DFT results

Formula  System  Method  Remark  Result
a-SiO2 functionalized with OH at 4.1 groups/nm²  N atom (in C7H11NZr; bonded to 2 C and Zr; accepting an H bond from O) of the adsorbed product of the step O-H* + O-Zr(C5H5)(NMe2)2* → (O)2Zr(C5H5)(NMe2)* + HNMe2 (earlier: ZrCp(NMe2)3 binds at O-H and loses NMe2 as HNMe2), coverage 0.69 per nm²  HSE06 ΔSCF on r2SCAN+rVV10 geometries  its lab check passed, but had no case like this; one small patch, and a learned potential made the glass; the surface is metastable, as it has a lower form; the product may have lower forms  N 1s core-level binding energy (CLBE, from the surface's pre-adsorption vacuum level, aligned to one measured peak) 403.92 eV
pristine (0001) facet of β-phase Si3N4  surface N atom (bonded to 2 Si, and to Si of the adsorbate; 0.2 Å below the adsorbate-free surface's top heavy atom) beside reacted SiH2Cl2 (split into ClH2Si (on N and Si) and Cl (on Si)), coverage 0.67 per nm²  PBEsol ΔSCF on r2SCAN+rVV10 geometries  its lab check passed, but had no case like this; the surface is metastable, as it has a lower form; other products may be lower  N 1s core-level binding energy (CLBE, from the surface's pre-adsorption vacuum level, aligned to one measured peak) 403.74 eV; nitrogen 1s core-electron binding energy shift (ΔCEBE) from the same level in the substrate 0.93 eV